Compound  Space group  System  lab value  Method  Remark  Result
Ca4PAsI2  P2/m, monoclinic  -  -  N12  -  mean high-frequency relative permittivity 6.394; static refractive index n(0) averaged over directions 2.529
Rh2Mo  Immm, orthorhombic  -  Rh2Mo (ε, hexagonal, P63/mmc): band gap 0 eV (a metal, no gap)  DFT-HSE06  -  calculated Eg 0.0 eV
Au2Mg2Ca  I4/mmm, tetragonal  -  -  vdW-DF2  -  near-Fermi-level density of states (DOS, window half-width ≈ 0.2 eV) 0.475 states/eV per atom
HgSiF6  R-3  -  -  DD-r2SCANH  -  calculated Eg 8.4 eV
Mg2C3  C2/m, monoclinic  +3.6% [001] uniaxial strain, lateral dimensions fixed  -  DD-RSH-CAM  -  calculated Eg (direct) 3.086 eV
InIrZrMg  F-43m, cubic  +3% biaxial (001) strain at constant perpendicular cell length  -  DFT-PBEsol  without LO-TO splitting  maximum zone-center phonon frequency (no LO-TO splitting) 273 cm⁻¹
AlB3N3As  R3m  -  -  r2SCAN+rVV10  -  near-Fermi-level density of states (DOS, window half-width ≈ 0.2 eV) 0.100 states/eV per atom
ReV3  Fm-3m, cubic  -  -  PBEsol+DMFT  -  largest long-lived d-shell local moment in the paramagnetic state 0.293 Bohr magnetons; maximum short-time (τ = 0) d-shell moment 1.899 Bohr magnetons; quasiparticle mass renormalisation 1.249
AgRb2Sb  Cmcm, orthorhombic  -  -  r2SCAN+D4  doubtful: it includes the strain energy of another functional's geometry  E_form -0.4 eV/atom
Pb4Sr2Sb3As  Cm, monoclinic  -  -  B3LYP  -  calculated Eg 0.6 eV
Z phase (CrNbN)  -  +4.5% shear deformation between [100] and [001]  -  SevenNet-0 (machine-learned potential)  -  lowest zone-center optical phonon frequency (negative if imaginary) 81.94 cm⁻¹
TiGe  P-6m2, hexagonal  -  -  DFT-HSE06  -  atomic volume 22 Å3/atom
Y6InBiO2  Fm-3m  -  -  DFT-r2SCAN  -  unit-cell parameter a 9.573 Å; theoretical density 6.733 g/cm3; average nearest-neighbor distance 2.591 Å; average distance d_avg from O to the 6 nearest atoms 2.393 Å
Ag2ZnSiS4  Pc  +3% biaxial strain in the (010) plane, other dimensions held  -  DFT-PBEsol  without LO-TO splitting  maximum zone-center phonon frequency (no LO-TO splitting) 480 cm⁻¹
Zn3CdMg2S6  P3m1, trigonal  -  -  N12  doubtful  direction-averaged hole mass mh (harmonic mean) 0.673 m0
Cs2LiWF6  Fm-3m  -  -  DFT-PBEsol  without LO-TO splitting  maximum zone-center phonon frequency (no LO-TO splitting) 498 cm⁻¹